Simulation summary

Formula; Symmetry; System; Method; Remark; Result
Co2Pt; -; (001) film, about 11 Å thick, with Fe for the outermost Co; mBEEF; doubtful; spin polarization near EF -66.80 %
La2FeZnO6; R-3; neutral Fe-on-Zn antisite, 40-atom cell; r2SCAN; doubtful; "spin polarization near EF 37.66 %; net magnetic moment of the simulation cell (spin only) 21.99 μ_B"
SrMoF6; R-3; -; r2SCAN; doubtful: the cell's symmetry or starting geometry may have kept it from a lower structure; spin polarization near EF 100 %
tetragonal ScFeAl₂; P4/mmm, no. 123; (110)-oriented surface, film 4.1 angstroms in thickness; rMS-RPBEl; doubtful; spin polarization near EF -24.63 %
tetragonal FePt₂Ni; I4̄m2, no. 119; (100)-oriented surface, film 5.6 angstroms in thickness; r2SCAN+rVV10; doubtful; spin polarization near EF -51.50 %
tetragonal BaMn₂PAs; I4mm, no. 107; Te_As center, 1/5 substitution; BEEF-vdW; -; "spin polarization near EF -17.51 %; net magnetic moment of the simulation cell (spin only) 38.26 μ_B; max. atomic spin moment ms 3.637 μ_B"
EuPt2; Fd-3m; Fe substituting for Pt, 1 in 16; r2SCAN; -; "spin polarization near EF 76.55 %; net magnetic moment of the simulation cell (spin only) 59.02 μ_B; max. atomic spin moment ms 6.888 μ_B"
Ti₆NiAs₂; -; (101̄0)-oriented film, ca. 12 Å thick, in the ordered crystal's own setting, outermost Ti sites occupied by Hf; PBEsol; -; "spin polarization near EF -6.41 %; max. atomic spin moment ms 0.169 μ_B"
ZrTiAg; -; (100) film, about 9 Å thick, with Hg for the outermost Ag; PBEsol; -; spin polarization near EF 9.17 %
BaAgSb; -; (100)-oriented film, ca. 7 Å thick, in the ordered crystal's own setting, outermost Ag sites occupied by Cu; HSE06; -; "spin polarization near EF 44.95 %; max. atomic spin moment ms 0.052 μ_B"
monoclinic CoNiCu₄; Cm, no. 8; (010)-oriented surface, film 3.7 angstroms in thickness; LDA; doubtful; spin polarization near EF -53.87 %
tetragonal Co₃Ni₄Al₇; P4mm, no. 99; Fe_Al center (site 1 of 7), doped with 7.14% iron; v2-sregTM; -; "spin polarization near EF 0.85 %; max. atomic spin moment ms 2.810 μ_B"
BaMnPF; P4/nmm; neutral F vacancy, 32-atom cell; r2SCAN; doubtful: the average over energy may be far from the value at the Fermi level itself, and can even change the other way; spin polarization near EF -55.50 %
cubic Co₈Fe₄SiGe₃; Pm3̄m, no. 221; -; MS-PBEl; doubtful; spin polarization near EF -23.12 %
MnAu₈Cu₂; -; (110)-oriented film, ca. 8 Å thick, in the ordered crystal's own setting, outermost Au sites occupied by Ag; PBEsol; doubtful; spin polarization near EF -8.80 %
tetragonal MoFe₂Pt₃; P4/mmm, no. 123; (110)-oriented surface, film 3.8 angstroms in thickness; r2SCAN; -; "spin polarization near EF -61.18 %; max. atomic spin moment ms 3.410 μ_B"
rhombohedral SrTi₄O₈; R3̄m, no. 166; Mn_Ti center (site 1 of 2), 1/8 substitution; r2SCAN+rVV10; -; "spin polarization near EF 45.59 %; max. atomic spin moment ms 4.240 μ_B"
tetragonal MnNi₂Ga₃; P4/mmm, no. 123; (110)-oriented surface, film 7.7 angstroms in thickness; PBEsol; -; "spin polarization near EF -8.65 %; max. atomic spin moment ms 3.185 μ_B"
monoclinic TiRu₂IrCo₄; C2/m, no. 12; Fe_Co center (site 1 of 3), 1/16 substitution; r2SCAN; -; "spin polarization near EF -28.28 %; max. atomic spin moment ms 2.728 μ_B"
L10 VIr; P4/mmm, no. 123; Pd_V center, 1/16 substitution; r2SCAN; -; "spin polarization near EF 0.45 %; net magnetic moment of the simulation cell (spin only) 3.381 μ_B; max. atomic spin moment ms 1.082 μ_B"
monoclinic CrPt₄Cu₃; C2/m, no. 12; Ni_Cu center (next to 4 Cr and 8 Pt), 1/12 substitution; r2SCAN; doubtful: the average over energy may be far from the value at the Fermi level itself, and can even change the other way; spin polarization near EF 16.20 %
monoclinic Sc₃Ni₇P₄; C2/m, no. 12; Mn_Ni center (site 2 of 4), 1/14 substitution; HSE06; -; "spin polarization near EF -8.11 %; net magnetic moment of the simulation cell (spin only) 7.626 μ_B; max. atomic spin moment ms 3.884 μ_B"
L12 TiPd₃; -; Ni_Ti center, 1/8 substitution; r2SCAN; -; "spin polarization near EF -22.53 %; net magnetic moment of the simulation cell (spin only) 1.498 μ_B; max. atomic spin moment ms 1.076 μ_B"
tetragonal Zr₂MnRh; P4/mmm, no. 123; (110)-oriented surface, film 9.0 angstroms in thickness; HISS; -; "spin polarization near EF -5.15 %; max. atomic spin moment ms 3.947 μ_B"